According to r2SCAN+U+rVV10, C7H10CoN2O11 [P-1] has a hole effective mass at 20° from the c* axis of 18 m0.
According to r2SCAN+U, CsIn2WF8 [P-1] has a total magnetic moment per atom of 0.00 μB per atom.
At the r2SCAN level, Ni2Pt3 intermetallic [R-3m] shows a d ln M/d ln V of 0.73 and an incompressibility K of 229 GPa.
At the r2SCAN level, yttrium copper gallium germanide (Y3CuGa3Ge2) [P-62m] shows a bulk modulus K of 85 GPa.
At the r2SCAN+U level, K2VF5·H2O [C2/c] shows an energy separation to the next valence band of the same spin of 0.00 eV.
According to r2SCAN, barium scandium indium oxide (Ba2ScInO6) [Fm-3m] has a local magnetic moment on O of 0.33 μB.
At the r2SCAN level, Nb2Ru3Ga intermetallic [Cmmm] shows a CIE 1976 lightness of 80, a redness (a*) of -3, a colour coordinate b* of -3 and a CIE 1976 a,b chroma of 4.
At the r2SCAN level, Mn6CoPt intermetallic [P4/mmm] shows a minimum Mn–Co interatomic distance of 2.58 Å, a d_NN(Mn–Mn) of 2.58 Å and a minimum Mn–Pt interatomic distance of 2.70 Å.
At the r2SCAN level, Mn6SiB2 [Immm] shows a bulk modulus K of 146 GPa.
According to r2SCAN+rVV10, La3SbN [P6_3/mmc] has a minimum La–N interatomic distance of 2.51 Å and a minimum La–Sb interatomic distance of 3.53 Å.
At the r2SCAN level, Ca3Pd2Pt intermetallic [P4/mmm] shows a real part of the dielectric constant at a wavelength of 633 nm of -14 and an ε_2 at 633 nm of 9.9.
At the r2SCAN level, zirconium oxide (Zr2O) [P-3m1] shows a formation energy from the elements of -1.91 eV per atom.
According to r2SCAN, Ta8NbW2 intermetallic [C2/m] has a N(E_F) including spin-orbit coupling of 1.02 per eV per atom and an E_coh (SOC) of 7.46 eV per atom.
According to HSE06, C12H10ClNO2Ru [P-1] has a calculated VBM–CBM gap of 3.49 eV.
At the r2SCAN level, MgPd3Ga intermetallic [Cmcm] shows an unscreened plasma energy of the conduction electrons of 5.97 eV, a minimum unscreened plasma energy over polarizations of 5.62 eV, a Q_LSP (−ε′/ε″) at 633 nm of 0.96, an α_s (opaque sample) of 31 %, a daylight transmittance of a 10 nm film of 43 % and a hyperbolic spectral bandwidth Δ(ħω) of 0.00 eV.
At the r2SCAN level, MnFe2 intermetallic [I4_1/amd] shows an average volume per atom of 12.8 Å^3/atom.